First-principles data

Crystal; Case; Theory; Remark; Ti–H bond length [Å]; Smallest bond length d(Ti–Ti) [Å]; Ti-Ti bond length (max) [Å]; Surface–adsorbate Ti–S bond length [Å]
bare Ti(0001); "surface Ti atom (bonded to H and 9 Ti, and to S of the adsorbate; 0.1 Å below the adsorbate-free surface's top heavy atom) beside reacted EtSH (split into C2H5S (on Ti) and H (on Ti)), coverage 0.84 per nm²"; r²SCAN+rVV10; other products may be lower; 1.93; 2.72; 3.39; 2.37